Computed values

- reaction Ru(cymene)(tmm)* → Ru(cyclo[C(CH(CH3)2)CHCHC(CH2)CHCH])(tmm)* + H* on Ru(0001) precovered with 5.0 H per nm², 1.59 nm² cell, cymene: p-cymene, tmm: trimethylenemethane: rev-vdW-DF2 (remark: this method missed its lab check on clean surfaces' barriers; the search may have missed a lower arrangement of the layer) reaction barrier measured from the adsorbed reactant 0.26 eV, coverage-induced shift of the transition-state energy from its clean-surface value, both relative to the gas phase 0.09 eV
- reaction Mo((CH3)3CN)2(N(CH3)2)2* → Mo((CH3)3CN)2(N(CH3)2)* + N(CH3)2* on Mo(110) precovered with 4.6 O per nm², slab cell with a surface area of 1.75 nm²: optB88-vdW//rev-vdW-DF2 (remark: the same calculation in rev-vdW-DF2 missed its lab check on clean surfaces' barriers) reaction barrier measured from the adsorbed reactant 0.59 eV, TS energy vs. gas-phase reactant -3.59 eV, coverage-induced shift of the transition-state energy from its clean-surface value, both relative to the gas phase 0.42 eV